DFT results

NiPdSn$_{2}$O$_{8}$ (space group Imm2, #44)
functional: PET-MAD-S 1.6 (machine-learned potential)
volume: 11 A^3/atom